We ran r2SCAN on r2SCAN+rVV10 geometries on an O atom (bonded to H and C) of intact adsorbed HCOOH on dried a-SiO2 with strained, exposed Si atoms and 1.4 free OH groups per nm² (surface concentration Γ = 0.69 nm⁻²) (remark: one small patch, and a learned potential made the glass; the surface is metastable, as it has a lower form; at best metastable, as a reacted form is lower; less sure, as electrons probably drifted into a level that the hole pulls down) and found that its Bader charge of O (with the core hole, counting its charge) is -0.69 e and its adsorbate's gain of Bader electrons with the core hole (which overstates the charge transfer) is 0.22.